Simulation summary

Crystal, Space group, Case, Theory, Typical nearest-neighbor distance d(Ir–Ir) [Å], Typical shortest Ir–Sc distance for each Ir atom [Å], Typical shortest Ir–Al distance for each Ir atom [Å], Typical nearest-neighbor distance d(Sc–Sc) [Å], Typical shortest Sc–Al distance for each Sc atom [Å], Typical nearest-neighbor distance d(Al–Al) [Å]
scandium trialuminide (Al₃Sc), Pm3̄m, "Ir randomly substituted for Al, concentration 4% on the aluminum sublattice, 2.9 per 100 sites overall", DFT (PBEsol), 5.18, 2.90, 2.72, 4.03, 2.86, 2.85